DFT results

Crystal	Symmetry	Case	Method	Remark	Result
GeSnSTe	Cm	-	GGA-PBEsol	-	a 7.133 Å; lattice parameter b 4.115 Å; c-axis lattice parameter 13.84 Å; crystal density 5.826 g/cc; average nearest-neighbor distance ⟨d_NN⟩ 2.794 Å; average nearest-neighbor distance around S (CN = 6) 2.865 Å
LaNiAl	P2_1/c	point defect Sn_Al, 1-in-8 replacement	DFT-LDA	doubtful: it includes the strain energy of another functional's geometry	ΔE_sub -0.42 eV
MnFe4B2P	Fmmm	point defect Cr_Mn, 1-in-4 replacement	GGA-PBEsol	-	ΔE_sub 0.35 eV
CaNiGa4(001) slab	Pmma	13.6-Å-thick slab	r2SCAN meta-GGA	-	surface energy σ 0.75 J m⁻²